r2SCAN meta-GGA predicts that a Fe-on-Y substitution in rhombohedral yttrium oxyfluoride [No. 166] has a nearest-neighbour Fe–O distance, charge state +3 of 1.64 Å, an off-center displacement of Fe (charge state +3) of 0.72 Å, a nearest-neighbour Fe–O distance, charge state +2 of 1.71 Å, an off-center displacement of Fe (charge state +2) of 0.71 Å, a nearest-neighbour Fe–O distance, charge state +1 of 1.78 Å and an off-center displacement of Fe (charge state +1) of 0.63 Å.
HSE06 hybrid DFT predicts that Fe in an interstitial position in ζ-niobium pentoxide has a nearest-neighbour Fe–O distance, charge state +6 of 1.78 Å, a nearest-neighbour Fe–O distance, charge state +3 of 1.93 Å, a nearest-neighbour Fe–O distance, charge state +2 of 1.96 Å, a nearest-neighbour Fe–O distance, charge state +1 of 1.93 Å and a nearest-neighbour Fe–O distance, charge state 0 of 1.94 Å.